Computed values

When SiO2 (α) is measured, the formation enthalpy is -3.146 eV/atom (single crystal, 298.15 K, calorimetry). Within DFT-PBEsol, SiO$_2$ in #5 is found to have a formation energy of -2.85 eV per atom.
NiAs-type NbS was studied in DFT-r2SCAN, where its formation energy equals -1.08 eV per atom.